First-principles data

1. Cs2NaIrH6 (space group P-3m1), 193Ir Mössbauer spectrum: DFT-r2SCAN QS(Ir) 0.83 mm/s, principal EFG component V_zz at the Ir site 5.37 ×10²¹ V/m², electric field gradient asymmetry η at the iridium nucleus 0.00